Calculated properties

crystal & space group & method & formation energy [eV/atom] \\
\hline
CdSnBi$_2$ & I-42d, No. 122 & PBEsol & 0.1 \\